Calculated properties

We ran r2SCAN+rVV10 on tetragonal P4N4Cl8 (space group No. 86) and found that its G-modulus is 9.0 GPa, its modulus of elasticity in tension is 21.8 GPa, its Poisson's ratio (μ) is 0.20, its crystallographic density Dx is 2.30 g/cm3, its modulus of hydrostatic compression is 12.2 GPa and its universal anisotropy is 0.78. In experiments on P4N4Cl8 (P42/n), the density is 2.18 g/cm³ (pycnometry).

We ran DFT (r2SCAN) on monoclinic CoInNbS3 (space group No. 11) and found that its G-modulus is 24.4 GPa, its modulus of elasticity in tension is 59.5 GPa, its Poisson's ratio (μ) is 0.22, its crystallographic density Dx is 4.92 g/cm3, its modulus of hydrostatic compression is 29.1 GPa and its universal anisotropy is 2.6.

When MnAs4S7 (space group C2/m) is calculated with r2SCAN+rVV10, the G-modulus is 23.2 GPa, the modulus of elasticity in tension is 57.2 GPa, the Poisson's ratio (μ) is 0.23, the crystallographic density Dx is 3.85 g/cm3, the modulus of hydrostatic compression is 29.9 GPa and the universal anisotropy is 2.6.

When tetragonal Ba2In4Ga3Sn (space group No. 115) is calculated with DFT (r2SCAN), the G-modulus is 22.3 GPa, the modulus of elasticity in tension is 57.3 GPa, the Poisson's ratio (μ) is 0.28, the crystallographic density Dx is 6.40 g/cm3, the modulus of hydrostatic compression is 44.4 GPa and the universal anisotropy is 1.3.

When monoclinic ordered ZrGe0.5Si0.5 (space group No. 11) is calculated with DFT (r2SCAN), the G-modulus is 86.3 GPa, the modulus of elasticity in tension is 215 GPa, the Poisson's ratio (μ) is 0.25, the crystallographic density Dx is 6.47 g/cm3, the modulus of hydrostatic compression is 141 GPa and the universal anisotropy is 0.74.

We ran r2SCAN+rVV10 on CaLaY2Te4 (space group P2/m) and found that its G-modulus is 29.5 GPa, its modulus of elasticity in tension is 75.8 GPa, its Poisson's ratio (μ) is 0.29, its crystallographic density Dx is 5.86 g/cm3, its modulus of hydrostatic compression is 59.2 GPa and its universal anisotropy is 3.1.

When triclinic LiZnBO3 (space group No. 2) is calculated with DFT (r2SCAN), the G-modulus is 42.9 GPa, the modulus of elasticity in tension is 112 GPa, the Poisson's ratio (μ) is 0.30, the crystallographic density Dx is 3.69 g/cm3, the modulus of hydrostatic compression is 69.3 GPa and the universal anisotropy is 2.3.

We ran DFT (r2SCAN) on monoclinic Ti2NiPd (space group No. 6) and found that its G-modulus is 52.3 GPa, its modulus of elasticity in tension is 142 GPa, its Poisson's ratio (μ) is 0.35, its crystallographic density Dx is 7.48 g/cm3, its modulus of hydrostatic compression is 161 GPa and its universal anisotropy is 1.2.

When Fe2Ni5Zn (space group I4/mmm) is calculated with DFT (r2SCAN), the G-modulus is 80.5 GPa, the modulus of elasticity in tension is 211 GPa, the Poisson's ratio (μ) is 0.31, the crystallographic density Dx is 8.80 g/cm3, the modulus of hydrostatic compression is 189 GPa and the universal anisotropy is 1.4.

When rhombohedral InSb2Se (space group No. 160) is calculated with r2SCAN+rVV10, the G-modulus is 12.8 GPa, the modulus of elasticity in tension is 34.4 GPa, the Poisson's ratio (μ) is 0.34, the crystallographic density Dx is 6.35 g/cm3, the modulus of hydrostatic compression is 32.2 GPa and the universal anisotropy is 0.68.

We ran r2SCAN+U on tetragonal Sr2AlMoO6 (space group No. 139) and found that its G-modulus is 96.0 GPa, its modulus of elasticity in tension is 245 GPa, its Poisson's ratio (μ) is 0.28, its crystallographic density Dx is 5.62 g/cm3, its modulus of hydrostatic compression is 184 GPa and its universal anisotropy is 0.09.

We ran DFT (r2SCAN) on tetragonal ScMgPd2 (space group No. 123) and found that its G-modulus is 37.4 GPa, its modulus of elasticity in tension is 101 GPa, its Poisson's ratio (μ) is 0.35, its crystallographic density Dx is 6.94 g/cm3, its modulus of hydrostatic compression is 109 GPa and its universal anisotropy is 0.77.

We ran DFT (r2SCAN) on monoclinic Zr8Co2C (space group No. 12) and found that its G-modulus is 50.1 GPa, its modulus of elasticity in tension is 130 GPa, its Poisson's ratio (μ) is 0.30, its crystallographic density Dx is 6.78 g/cm3, its modulus of hydrostatic compression is 108 GPa and its universal anisotropy is 0.39.

When tetragonal ScTi2Ni3 (space group No. 123) is calculated with DFT (r2SCAN), the G-modulus is 52.1 GPa, the modulus of elasticity in tension is 140 GPa, the Poisson's ratio (μ) is 0.34, the crystallographic density Dx is 6.16 g/cm3, the modulus of hydrostatic compression is 145 GPa and the universal anisotropy is 0.30.

When monoclinic Ni4Rh3Ir (space group No. 12) is calculated with DFT (r2SCAN), the G-modulus is 109 GPa, the modulus of elasticity in tension is 283 GPa, the Poisson's ratio (μ) is 0.30, the crystallographic density Dx is 12.2 g/cm3, the modulus of hydrostatic compression is 234 GPa and the universal anisotropy is 0.48.

We ran r2SCAN+rVV10 on orthorhombic In3Te (space group No. 74) and found that its G-modulus is 8.7 GPa, its modulus of elasticity in tension is 24.3 GPa, its Poisson's ratio (μ) is 0.39, its crystallographic density Dx is 6.90 g/cm3, its modulus of hydrostatic compression is 36.7 GPa and its universal anisotropy is 3.0.

When monoclinic CaRu(PO4)2 (space group No. 12) is calculated with DFT (r2SCAN), the G-modulus is 52.6 GPa, the modulus of elasticity in tension is 131 GPa, the Poisson's ratio (μ) is 0.24, the crystallographic density Dx is 3.77 g/cm3, the modulus of hydrostatic compression is 73.4 GPa and the universal anisotropy is 1.1.

When orthorhombic Ba2AuGa3 (space group No. 69) is calculated with DFT (r2SCAN), the G-modulus is 20.1 GPa, the modulus of elasticity in tension is 52.3 GPa, the Poisson's ratio (μ) is 0.30, the crystallographic density Dx is 6.57 g/cm3, the modulus of hydrostatic compression is 43.8 GPa and the universal anisotropy is 0.05.

When monoclinic Ba2Pd2Al3 (space group No. 12) is calculated with DFT (r2SCAN), the G-modulus is 24.9 GPa, the modulus of elasticity in tension is 65.2 GPa, the Poisson's ratio (μ) is 0.31, the crystallographic density Dx is 5.52 g/cm3, the modulus of hydrostatic compression is 57.1 GPa and the universal anisotropy is 2.0.

When tetragonal MnPd6Ag (space group No. 123) is calculated with DFT (r2SCAN), the G-modulus is 49.3 GPa, the modulus of elasticity in tension is 134 GPa, the Poisson's ratio (μ) is 0.36, the crystallographic density Dx is 11 g/cm3, the modulus of hydrostatic compression is 160 GPa and the universal anisotropy is 1.2.

We ran DFT (r2SCAN) on cubic Zr4As3 (space group No. 220) and found that its G-modulus is 64.9 GPa, its modulus of elasticity in tension is 168 GPa, its Poisson's ratio (μ) is 0.29, its crystallographic density Dx is 7.20 g/cm3, its modulus of hydrostatic compression is 135 GPa and its universal anisotropy is 0.85.

We ran DFT (r2SCAN) on triclinic BiTiNbO6 (space group No. 1) and found that its G-modulus is 59.9 GPa, its modulus of elasticity in tension is 154 GPa, its Poisson's ratio (μ) is 0.28, its crystallographic density Dx is 6.12 g/cm3, its modulus of hydrostatic compression is 116 GPa and its universal anisotropy is 0.78.

We ran DFT (r2SCAN) on Yb3Ge5 (space group P-62m) and found that its G-modulus is 47.4 GPa, its modulus of elasticity in tension is 112 GPa, its Poisson's ratio (μ) is 0.18, its crystallographic density Dx is 8.56 g/cm3, its modulus of hydrostatic compression is 58.6 GPa and its universal anisotropy is 0.03. Measurements on Yb3Ge5 (P-62m) find a density of 8.77 g/cm³ (Th3Pd5 type, X-ray diffraction).

When monoclinic PtGeS4 (space group No. 10) is calculated with r2SCAN+rVV10, the G-modulus is 31.2 GPa, the modulus of elasticity in tension is 76.3 GPa, the Poisson's ratio (μ) is 0.22, the crystallographic density Dx is 5.63 g/cm3, the modulus of hydrostatic compression is 27.8 GPa and the universal anisotropy is 6.9.